Calculated properties

[r²SCAN+rVV10] perovskite polymorph of SrHfO3, (001) film at -3% biaxial strain, space group I4/mcm (remark: not checked against measurements): average Sr–ligand bond length = 2.681 angstrom, minimum bond length around Sr = 2.562 angstrom, effective co-ordination number of strontium = 8.6, maximum deviation of strontium from its ideal crystallographic position = 0.00 angstrom, average Hf–ligand bond length = 2.056 angstrom, minimum bond length around Hf = 2.040 angstrom
[r²SCAN+rVV10] perovskite-phase SrTiO3 with 1 calcium substituted for titanium and 1 oxygen vacancy for every 8 formula units, lowest arrangement found, stress-free, space group P1 (remark: not checked against measurements): average Sr–ligand bond length = 2.727 angstrom, minimum bond length around Sr = 2.501 angstrom, effective co-ordination number of strontium = 10.3, maximum deviation of strontium from its ideal crystallographic position = 0.19 angstrom, average Ti–ligand bond length = 1.936 angstrom, minimum bond length around Ti = 1.740 angstrom
[r²SCAN+rVV10] perovskite SrTiO3 with 2 Gd for Sr and 1 Sr vacancy in 8 formula units, lowest arrangement found, stress-free, space group Pmm2 (remark: not checked against measurements): average Sr–ligand bond length = 2.695 angstrom, minimum bond length around Sr = 2.479 angstrom, effective co-ordination number of strontium = 10.7, maximum deviation of strontium from its ideal crystallographic position = 0.13 angstrom, average Gd–ligand bond length = 2.409 angstrom, minimum bond length around Gd = 2.386 angstrom
[r²SCAN+rVV10] Ruddlesden-Popper Sr4Ti3O10 with 1 La for Sr and 1 Al for Ti in 2 formula units, lowest arrangement found, stress-free, space group C2 (remark: not checked against measurements): average Sr–ligand bond length = 2.683 angstrom, minimum bond length around Sr = 2.437 angstrom, effective co-ordination number of strontium = 9.8, maximum deviation of strontium from its ideal crystallographic position = 0.09 angstrom, average La–ligand bond length = 2.673 angstrom, minimum bond length around La = 2.569 angstrom
[r²SCAN+rVV10] perovskite SrTiO3 with 1 Zr for Ti in 4 formula units, (110) film clamped to the lattice of SrRuO3, space group P1 (remark: not checked against measurements; for one orientation of the dopants): average Sr–ligand bond length = 2.711 angstrom, minimum bond length around Sr = 2.520 angstrom, effective co-ordination number of strontium = 10.4, maximum deviation of strontium from its ideal crystallographic position = 0.11 angstrom, average Zr–ligand bond length = 2.058 angstrom, minimum bond length around Zr = 2.036 angstrom
[r²SCAN+rVV10] Ruddlesden-Popper Sr2TiO4 with 1 Ti replaced by Zr per 4 formula units, stress-free, space group P4/m (remark: not checked against measurements): average Sr–ligand bond length = 2.665 angstrom, minimum bond length around Sr = 2.441 angstrom, effective co-ordination number of strontium = 8.2, maximum deviation of strontium from its ideal crystallographic position = 0.12 angstrom, average Zr–ligand bond length = 2.063 angstrom, minimum bond length around Zr = 2.041 angstrom
[r²SCAN+rVV10] Ruddlesden-Popper Sr3Ti2O7 with 2 Ti replaced by Sn per 2 formula units, lowest arrangement found, stress-free, space group P21/m (remark: not checked against measurements): average Sr–ligand bond length = 2.698 angstrom, minimum bond length around Sr = 2.410 angstrom, effective co-ordination number of strontium = 9.1, maximum deviation of strontium from its ideal crystallographic position = 0.06 angstrom, average Sn–ligand bond length = 2.042 angstrom, minimum bond length around Sn = 2.034 angstrom
[r²SCAN+rVV10] perovskite SrTiO3, (111) film clamped to the lattice of SrNbO3, space group Cc (remark: not checked against measurements): average Sr–ligand bond length = 2.771 angstrom, minimum bond length around Sr = 2.638 angstrom, effective co-ordination number of strontium = 11.2, maximum deviation of strontium from its ideal crystallographic position = 0.15 angstrom, average Ti–ligand bond length = 1.950 angstrom, minimum bond length around Ti = 1.864 angstrom
[r²SCAN+rVV10] Ruddlesden-Popper-type Sr5Ti4O13, (001) film at 0% biaxial strain, space group Ccce (remark: not checked against measurements): average Sr–ligand bond length = 2.712 angstrom, minimum bond length around Sr = 2.474 angstrom, effective co-ordination number of strontium = 10.6, maximum deviation of strontium from its ideal crystallographic position = 0.02 angstrom, average Ti–ligand bond length = 1.951 angstrom, minimum bond length around Ti = 1.945 angstrom
[r²SCAN+rVV10] perovskite polymorph of SrTiO3, (110) film clamped to the lattice of SrIrO3, space group Cc (remark: not checked against measurements; its symmetry isn't settled): average Sr–ligand bond length = 2.752 angstrom, minimum bond length around Sr = 2.640 angstrom, effective co-ordination number of strontium = 11.6, maximum deviation of strontium from its ideal crystallographic position = 0.08 angstrom, average Ti–ligand bond length = 1.951 angstrom, minimum bond length around Ti = 1.880 angstrom
[r²SCAN+rVV10] perovskite polymorph of SrSnO3, (001) film at +3% biaxial strain, space group Pnma (remark: not checked against measurements): average Sr–ligand bond length = 2.704 angstrom, minimum bond length around Sr = 2.537 angstrom, effective co-ordination number of strontium = 8.3, maximum deviation of strontium from its ideal crystallographic position = 0.15 angstrom, average Sn–ligand bond length = 2.079 angstrom, minimum bond length around Sn = 2.029 angstrom
[r²SCAN+rVV10] perovskite SrTiO3 with 2 N substituting for O and 1 O vacancy per 8 formula units, lowest arrangement found, stress-free, space group Pm (remark: not checked against measurements): average Sr–ligand bond length = 2.748 angstrom, minimum bond length around Sr = 2.558 angstrom, effective co-ordination number of strontium = 11.2, maximum deviation of strontium from its ideal crystallographic position = 0.10 angstrom, average Ti–ligand bond length = 1.942 angstrom, minimum bond length around Ti = 1.779 angstrom
[r²SCAN+rVV10] perovskite SrTiO3 supercell of 4 formula units with 1 Ti replaced by Al and another 1 by Ta, lowest arrangement found, stress-free, space group P4/m (remark: not checked against measurements): average Sr–ligand bond length = 2.702 angstrom, minimum bond length around Sr = 2.629 angstrom, effective co-ordination number of strontium = 10.9, maximum deviation of strontium from its ideal crystallographic position = 0.15 angstrom, average Ta–ligand bond length = 1.977 angstrom, minimum bond length around Ta = 1.977 angstrom
[r²SCAN+rVV10] 8-formula-unit SrTiO3 perovskite supercell with 4 Ca substituted for Sr, one quasi-random cell, (001) film at +1% biaxial strain, space group Pm (remark: not checked against measurements; for one orientation of the dopants): average Sr–ligand bond length = 2.686 angstrom, minimum bond length around Sr = 2.471 angstrom, effective co-ordination number of strontium = 10.3, maximum deviation of strontium from its ideal crystallographic position = 0.12 angstrom, average Ca–ligand bond length = 2.511 angstrom, minimum bond length around Ca = 2.373 angstrom
[r²SCAN+rVV10] perovskite SrTiO3 with 1 Na for Sr and 1 F for O in 8 formula units, lowest arrangement found, stress-free, space group Cm (remark: not checked against measurements): average Sr–ligand bond length = 2.717 angstrom, minimum bond length around Sr = 2.559 angstrom, effective co-ordination number of strontium = 11.2, maximum deviation of strontium from its ideal crystallographic position = 0.16 angstrom, average Na–ligand bond length = 2.718 angstrom, minimum bond length around Na = 2.405 angstrom
[r²SCAN+rVV10] perovskite SrTiO3 supercell of 4 formula units with 1 Ti replaced by In and another 1 by Nb, lowest arrangement found, stress-free, space group P1 (remark: not checked against measurements): average Sr–ligand bond length = 2.722 angstrom, minimum bond length around Sr = 2.518 angstrom, effective co-ordination number of strontium = 10.0, maximum deviation of strontium from its ideal crystallographic position = 0.13 angstrom, average Ti–ligand bond length = 1.951 angstrom, minimum bond length around Ti = 1.882 angstrom
[r²SCAN+rVV10] B1-SrO/B1-BaO (110) superlattice, 2 and 1 cation planes in turn, stress-free, space group Immm (remark: not checked against measurements): average Sr–ligand bond length = 2.601 angstrom, minimum bond length around Sr = 2.532 angstrom, effective co-ordination number of strontium = 5.9, maximum deviation of strontium from its ideal crystallographic position = 0.02 angstrom, average Ba–ligand bond length = 2.696 angstrom, minimum bond length around Ba = 2.641 angstrom
[r²SCAN+rVV10] perovskite polymorph of SrZrO3, (110) film at 0% biaxial strain, space group P-1 (remark: not checked against measurements): average Sr–ligand bond length = 2.672 angstrom, minimum bond length around Sr = 2.512 angstrom, effective co-ordination number of strontium = 7.8, maximum deviation of strontium from its ideal crystallographic position = 0.18 angstrom, average Zr–ligand bond length = 2.097 angstrom, minimum bond length around Zr = 2.095 angstrom
[r²SCAN+rVV10] Ruddlesden-Popper Sr3Ti2O7 with 1 Sr replaced by Ca per 2 formula units, stress-free, space group P1 (remark: not checked against measurements): average Sr–ligand bond length = 2.678 angstrom, minimum bond length around Sr = 2.421 angstrom, effective co-ordination number of strontium = 9.7, maximum deviation of strontium from its ideal crystallographic position = 0.05 angstrom, average Ca–ligand bond length = 2.532 angstrom, minimum bond length around Ca = 2.407 angstrom
[r²SCAN+rVV10] perovskite superlattice with SrTiO3 and CaHfO3 layered parallel to the (111) plane, 1 and 1 cation planes in turn, stress-free, space group Pc (remark: not checked against measurements): average Sr–ligand bond length = 2.652 angstrom, minimum bond length around Sr = 2.474 angstrom, effective co-ordination number of strontium = 8.8, maximum deviation of strontium from its ideal crystallographic position = 0.13 angstrom, average Ca–ligand bond length = 2.506 angstrom, minimum bond length around Ca = 2.377 angstrom
[r²SCAN+rVV10] perovskite superlattice with SrTiO3 and SrZrO3 layered parallel to the (111) plane, 1 and 3 cation planes in turn, stress-free, space group P21/c (remark: not checked against measurements): average Sr–ligand bond length = 2.694 angstrom, minimum bond length around Sr = 2.517 angstrom, effective co-ordination number of strontium = 8.6, maximum deviation of strontium from its ideal crystallographic position = 0.18 angstrom, average Ti–ligand bond length = 1.978 angstrom, minimum bond length around Ti = 1.963 angstrom
[r²SCAN+rVV10] 4-formula-unit SrTiO3 perovskite supercell with 1 Hf substituted for Ti, (110) film at -2% biaxial strain, space group P1 (remark: not checked against measurements; for one orientation of the dopants): average Sr–ligand bond length = 2.698 angstrom, minimum bond length around Sr = 2.511 angstrom, effective co-ordination number of strontium = 10.4, maximum deviation of strontium from its ideal crystallographic position = 0.09 angstrom, average Hf–ligand bond length = 2.037 angstrom, minimum bond length around Hf = 2.019 angstrom
[r²SCAN+rVV10] Ruddlesden-Popper-type Sr3Ti2O7, (001) film at +1% biaxial strain, space group I4/mmm (remark: not checked against measurements): average Sr–ligand bond length = 2.697 angstrom, minimum bond length around Sr = 2.465 angstrom, effective co-ordination number of strontium = 9.7, maximum deviation of strontium from its ideal crystallographic position = 0.01 angstrom, average Ti–ligand bond length = 1.961 angstrom, minimum bond length around Ti = 1.939 angstrom
[r²SCAN+rVV10] 8-formula-unit SrTiO3 perovskite supercell with 1 Cd substituted for Sr, stress-free, space group C2 (remark: not checked against measurements): average Sr–ligand bond length = 2.691 angstrom, minimum bond length around Sr = 2.518 angstrom, effective co-ordination number of strontium = 10.6, maximum deviation of strontium from its ideal crystallographic position = 0.08 angstrom, average Cd–ligand bond length = 2.539 angstrom, minimum bond length around Cd = 2.344 angstrom